First-principles data

rev-vdW-DF2//r2SCAN+rVV10 run on initially unmodified, bare monoclinic ZrO2(-111) in which 3.0 O per square nanometre have each given way to 2 F, reaction O(surface) + 2 HF(g) → 2 F(surface) + H2O(g), 1.33 nm² cell (remark: not checked against measurements) finished: mean reaction energy (from zero up to this coverage) = -2.07 eV, mean reaction energy (from 1.5 per nm² up to this coverage) = -1.85 eV
LAK on r2SCAN geometries run on a-In–Ga–Zn–O with cation ratio In:Ga:Zn = 1:3:2, O atom (bonded to 1 In and 2 Ga; 3.11 Å from the defect) at an O vacancy (charge 0; the missing O was bonded to 2 Ga and 1 Zn; nearest metals Ga at 1.6 Å, Ga at 1.7 Å, Zn at 1.8 Å, Ga at 3.7 Å and Zn at 3.9 Å) (remark: such values missed their lab check; a learned potential made the glass) finished: quadrupole coupling C_Q of ¹⁷O = 4.27 MHz
HSE06-D3(BJ)//r2SCAN+rVV10 run on dried amorphous SiO2, with strained, exposed Si and 1.4 free OH per nm², inhibitor layer of (dimethylamino)trimethylsilane (bound by SiMe3(NMe2) → SiC3H9* + C2H6N*, opening a bond of the surface), 1.45 nm² cell (remark: r2SCAN+rVV10 missed its lab check on layers' densities and losses; one more molecule would fit; one patch of a glass that a learned potential made; the slab has a lower form) finished: reaction energy per added molecule (from 0 to 0.7 per nm²) = -3.79 eV, reaction energy per added molecule (from 0.7 to 1.4 per nm²) = -1.76 eV
HSE06 on r2SCAN+rVV10 geometries run on P42/nmc tetragonal ZrO2:(Ga,F), Ga on 3.12% of cation sites, F on 1.56% of anion sites, stress-free, one quasi-random Zr31GaO63F cell (remark: not checked against measurements) finished: calculated band gap (counting any defect levels) = 5.76 eV
ωB97M-V/SMD//B3LYP-D4 run on process HCl + In(OH)2(SbH2)(H2O) → InCl(OH)2(H2O) + SbH3 in the aqueous phase, undissociated molecules at 1 mol/L in pure water, no explicit solvent (remark: checked against only a few measurements) finished: Gibbs energy of reaction at 25 °C = -35.5 kJ/mol, electronic energy of reaction = -30.0 kJ/mol
rev-vdW-DF2 run on clean Si(111)-2×2 with adatoms, band of the antisymmetric P-H stretch of PH2 bonded to Si (one mode per cell) at the reacting site after the step PH3(g) → PH2* + H* (at an adatom and the nearest rest atom (bare Si and bare Si)), 1.5 nm² cell (remark: the product may have lower forms) finished: mean length of the stretching bonds = 1.437 Å
PBE0-D3(BJ)/SMD//B3LYP-D4 run on aqueous cleavage of the Ge-Si bond of Ge(OSiH3)2(SiH3)-SiH3 (a cluster model of SiGe under its native oxide) by F⁻, 3 further explicit waters, etchant at 1 mol/L, associative path (remark: this method missed its lab check; the change with temperature is unreliable; B3LYP-D4 and ωB97M-V disagree, so the saddle may be misplaced; ωB97M-V's barriers for Ge and SiGe are far above those from measured etch rates) finished: log10 of the Eyring rate per bond in s⁻¹ (80 °C, 1 mol/L of etchant) = -9.5
HSE06 + one-dimensional multiphonon theory run on o-HfO2 (Pca21, no. 29), hydrogen interstitial, net spin 0 μB at charge +1 and 1 μB at charge 0 (remark: one charge is never the lowest (negative U); from an extrapolated curve; other routes probably dominate; near or past the s-wave limit, so it only shows fast capture; such values missed their lab check badly, and real capture can be far faster) finished: direct multiphonon capture cross-section at 300 K (electron capture at charge +1) = 3.1e-15 cm², direct multiphonon capture cross-section at 150 K (electron capture at charge +1) = 1.8e-15 cm², direct multiphonon capture cross-section at 450 K (electron capture at charge +1) = 4.3e-15 cm², direct multiphonon capture coefficient at 300 K (electron capture at charge +1) = 2.6e-08 cm³/s, activation energy of the capture cross-section near 300 K (electron capture at charge +1) = 0.02 eV
ωB97X-D3(BJ) run on gaseous CHBr⁻, doublet, anion of: bromomethylene finished: C-H distance = 1.119 Å, C-Br distance = 2.064 Å, Br-C-H angle = 96 degrees
PBEsol (partly with r2SCAN force constants) + T-matrix and Boltzmann transport run on 3C-CSi (F-43m, no. 216), cadmium incorporated on the carbon sublattice, charge +4, no free-carrier scattering, 1e20 defects/cm³ (remark: the same calculation in r2SCAN missed its lab check on dopants that give free carriers; the defect's scattering is probably a little low; from a small supercell, whose images affect the defect strongly) finished: lattice thermal conductivity at 300 K (free paths limited by boundaries to 20 nm) = 27.4 W/(m K), lattice thermal conductivity at 300 K (free paths limited by boundaries to 100 nm) = 59.1 W/(m K), lattice thermal conductivity at 300 K (free paths limited by boundaries to 1000 nm) = 104 W/(m K)
DD-r2SCAN run on hexagonal La2O3 (P-3m1, no. 164), scandium incorporated on the lanthanum sublattice, in its lowest form at each charge (remark: not checked against measurements) finished: transition level above valence band (0/-1) = 5.42 eV, pressure coefficient of the transition level's height above the valence band (0/-1) = 12 meV/GPa, pressure coefficient of the transition level's depth below the conduction band (0/-1) = -9 meV/GPa
PBE0-D3(BJ)//ωB97X-D3(BJ) run on the gas-phase ion-pair formation e⁻ + RuF2(CO)2 → RuF2(CO)⁻ + CO⁺ + e⁻ (remark: not checked against measurements; a ground state's spin is unsure) finished: thermochemical threshold energy at 0 K = 12.70 eV
ωB97M-V//ωB97X-D3(BJ) run on gaseous Zr(MeCp)(OMe), name: methoxo(methylcyclopentadienyl)zirconium (remark: the singlet is spin-contaminated, so the true gap is probably about twice this) finished: electronic energy of the singlet relative to the triplet = 0.08 eV
transition-state theory on r2SCAN+rVV10 run on hydrogenated amorphous silicon carbonitride (SiCN:H) with 39% H (modelled as Si36N22C28H54), reaction Si-CH3 + H2 → Si-H + CH4 of one molecule with one Si-CH3 bond, at one 1.87 Å bond picked for a low transition state, with the attacked Si bonded to 2 N and 2 C, and the leaving C to 3 H and 1 Si at angles of 109°, 110° and 114° to the bond (remark: not checked against measurements; the glass is a bond-switching model; other bonds change too; no tunnelling or back reaction) finished: log10 of the prefactor in s⁻¹ (including the zero-point term, 900 °C) = 9.9
ωB97M-V/SMD//B3LYP-D4 run on H3PO4-assisted attack of water on Si(OH)3-OHf(OH)3 (a cluster representing hafnium silicate) that breaks the Si–O bond in aqueous solution, 3 further explicit waters, etchant at 1 mol/L, associative path (remark: this method missed its lab check; the metal has fewer neighbors than in many solids, so may react far more easily than its film; the metal may hold too few waters; forms with a further bridge, which can be much lower, were left out) finished: gas-phase electronic part of the Gibbs energy barrier at 25 °C = 139.5 kJ/mol, continuum solvation part of the Gibbs energy barrier at 25 °C = -46.7 kJ/mol, zero-point part of the Gibbs energy barrier at 25 °C = -12.2 kJ/mol, thermal enthalpy part of the Gibbs energy barrier at 25 °C = -6.3 kJ/mol, entropic (-TΔS) part of the Gibbs energy barrier at 25 °C = 12.2 kJ/mol
RPBE//r2SCAN+rVV10 run on clean (10-10) face of InN, reaction Si (adatom) + In (top layer) → Si (top layer) + In (adatom) (an adatom's exchange into the top layer), 1.61 nm² cell (remark: not checked against measurements; a carrier lies partly on the slab's underside) finished: reaction energy = -2.93 eV
rev-vdW-DF2//r2SCAN+rVV10 run on amorphous Al2O3 with 7.2 OH per nm², reaction O-H* + BuCN → O-(BuCN·H)* (BuCN = pentanenitrile), 1.11 nm² cell (remark: not checked against measurements; one patch of a glass that a learned potential made; the slab has a lower form) finished: reaction energy (from the separated reactants to the adsorbed products) = -0.64 eV
r2SCAN+rVV10 run on low-k organosilicate glass (SiCOH) with a 1:1 CH3:Si ratio (Si22C22O33H66 supercell), reaction Si-O + HCl → Si-Cl + H-O of one molecule with one Si-O bond, at one 1.63 Å bond picked as typical, with the attacked Si bonded to 3 O and 1 C, and the leaving O to 2 Si at an angle of 145° to the bond (remark: the glass is a bond-switching model) finished: zero-point correction to the energy of the molecule beside the bond before it reacts (relative to the free gas and the empty glass) = 0.05 eV, zero-point correction to the reaction energy (from the free gas and the empty glass) = 0.13 eV
transition-state theory on ωB97M-V//r2SCAN+rVV10 run on β-Si3N4(0001) with 6.0 NH2 and 6.0 NH per nm², reaction N-SiH3* + NH3 → N-SiH2(NH2)* + H2 (co-reactant's ligand exchange; following N-H* + SiH3(NiPr2) → N-SiH3* + HNiPr2; the grafted Si is bonded to one NH of the surface), 1.50 nm² cell (remark: r2SCAN+rVV10 missed its lab check on barriers) finished: log10 of the rate of crossing the barrier in s⁻¹ (from the gas at 1 Torr, per free site, 100 °C) = -16.3, log10 of the rate of crossing the barrier in s⁻¹ (from the gas at 1 Torr, per free site, 200 °C) = -12.7, log10 of the rate of crossing the barrier in s⁻¹ (from the gas at 1 Torr, per free site, 300 °C) = -10.4, log10 of the rate of crossing the barrier in s⁻¹ (from the gas at 1 Torr, per free site, 400 °C) = -8.8, log10 of the rate constant of crossing the barrier in s⁻¹ (from the adsorbed state, 100 °C) = -9.8, log10 of the rate constant of crossing the barrier in s⁻¹ (from the adsorbed state, 200 °C) = -5.8
r2SCAN+rVV10 run on wurtzite-type Al0.67Sc0.33N(0001) capacitor with Ru-terminated RuAl(001) electrodes at zero bias, 8 cation planes thick, ordered alloy with zigzag chains of the rarer cation, CsCl-type RuAl strained to fit the film, abrupt single-domain model (remark: not checked against measurements; the electrode is strained by up to 5.5%) finished: out-of-plane zero-field polarization of the structure in the film's middle (counted from the layered hexagonal structure) = 102.5 μC/cm², electric displacement field in the film's middle = 100.6 μC/cm², out-of-plane strain in the film's middle (relative to the bulk at the same in-plane lattice) = -0.3 %
r2SCAN run on gallium zinc oxide (amorphous, 1 Ga per 5 Zn), Ga atom (bonded to 4 O; 2.89 Å from the defect) at interstitial H (charge -1; as a hydroxyl; nearest metals Zn at 2.4 Å, Zn at 2.4 Å, Zn at 2.4 Å, Ga at 2.9 Å and Zn at 2.9 Å) (remark: not checked against measurements; a learned potential made the glass; metals trap two of the electrons, and in HSE06 such forms are almost never as stable as charge +1; without the cell's charged background, about 0.2 eV higher per unit of positive charge; with the core hole its sign may differ) finished: initial-state Ga 1s binding-energy shift (relative to its element's mean in the defect-free film) = 0.20 eV, initial-state Ga 1s binding-energy shift (relative to the same atom without the defect) = 0.20 eV
B2GP-PLYP-D3(BJ)//ωB97X-D3(BJ) run on I atom loss from gaseous BF2I to form BF2 (remark: not checked against measurements) finished: bond dissociation energy at 0 K = 3.45 eV
optB88-vdW//rev-vdW-DF2 run on CCHCHCHCHC adsorbed on the Si-terminated Mo5Si3(110) surface (remark: the same calculation in rev-vdW-DF2 missed its lab check) finished: formation energy (against CH4(g) and H2(g)) = 6.63 eV
r2SCAN run on amorphous Ga2O3, O atom (neighbours Ga at 1.83 Å (which has 4 O), Ga at 1.84 Å (3 O), Ga at 1.92 Å (5 O); 2.9 Å from the defect) at an O vacancy (charge +1; the missing O was bonded to 3 Ga; nearest metals Ga at 1.7 Å, Ga at 2.1 Å, Ga at 2.4 Å, Ga at 3.2 Å and Ga at 3.4 Å) (remark: a learned potential made the glass; this form is never the stable one in HSE06) finished: net s spin on the atom (in its PAW sphere) = 0.009 electrons, net p spin on the atom (in its PAW sphere) = 0.040 electrons
rev-vdW-DF2 run on surface decomposition of CH3CH(CH3)O* to CH3C(CH3)O* + H* on the Si termination of TiSi2(111) in the C54 phase (remark: this method missed its lab check) finished: activation barrier from the adsorbed reactant = 1.33 eV
rev-vdW-DF2 run on AlCl2F* → AlClF* + Cl* on Al/Rh-terminated RhAl(110) (remark: the saddle has no imaginary mode on a rigid slab) finished: Al-Cl distance in the transition state (breaking bond) = 3.02 Å, net Bader charge on the adsorbate in the transition state = -0.13 e, zero-point correction to the forward barrier = -0.02 eV
CCSD(T)//ωB97X-D3(BJ) run on gaseous SiH3, name: silyl radical (remark: not checked against measurements) finished: vertical ionization energy = 8.84 eV, vertical electron affinity = 0.90 eV, anion vertical detachment energy = 1.85 eV
HISS run on oxygen vacancy with 2 incorporated fluorine atoms near the interface of amorphous Al2O3 on amorphous InGaZn4O7, 6.4 Å into the amorphous InGaZn4O7 from interface 1 (remark: one site in one model; a lower structure may be missing; not checked against measurements) finished: binding energy (positive if bound) relative to 2 free F atoms (Fermi level at the VBM of amorphous InGaZn4O7) = 4.17 eV, binding energy (positive if bound) relative to 2 free F atoms (Fermi level at mid-gap of amorphous InGaZn4O7) = 7.57 eV
transition-state theory on r2SCAN+rVV10 run on Cu(111) (clean surface), reaction Hf(NEtMe)4 → C12H31HfN4* + H* (by C-H scission; Hf(NEtMe)4 = tetrakis(ethylmethylamido)hafnium) at a full inhibitor layer of 3-hexyne (bound by hexyne → C6H9* + ½ H2; 2.7 per nm²), less one molecule per cell,, 1.48 nm² cell, gas at 10 Pa (remark: not checked against measurements; the inhibitors move aside, over an unknown barrier; with estimated vibrations) finished: Arrhenius activation energy of the reaction from the adsorbed state (250 °C) = 1.06 eV, log10 of the prefactor of the reaction from the adsorbed state in s⁻¹ (250 °C) = 12.4, log10 of the rate constant of the reaction from the adsorbed state in s⁻¹ (250 °C) = 2.2, log10 of the reaction probability per collision (250 °C) = -9.0
HSE06 on r2SCAN geometries run on a-InGaZnO4 model prepared by cooling at 3 K/ps, O atom (bonded to 2 In, 1 Ga and 1 Zn; 2.84 Å from the defect) at an O vacancy (charge 0; the missing O was bonded to 3 In and 1 Zn; nearest metals Zn at 1.7 Å, In at 1.8 Å, In at 2.6 Å, In at 3.1 Å and In at 3.3 Å) (remark: such values missed their lab check; a learned potential made the glass) finished: quadrupole coupling C_Q of ¹⁷O = -3.24 MHz
BEEF-vdW on rescaled rev-vdW-DF2 geometries run on Ni-terminated δ-Ni2Si(100) with Ge substituted for one Si atom 3.5 Å below the surface, axes b < a < c (remark: the same calculation in rev-vdW-DF2 missed its lab check on pure metals; the clean slab may be magnetic) finished: substitution energy (Ge taken from solid Ge, Si returned to solid Si) = 0.79 eV
ωB97M-V//ωB97X-D3(BJ) run on the gas-phase dissociation CoCl2(OH)⁻ → CoCl2 + OH⁻ (remark: not checked against measurements) finished: dissociation energy at 0 K = 3.98 eV